{"formula": "RbCrSe2", "sg": "R3m", "xc": "HSE", "calculated least direct gap [eV]": 2.14}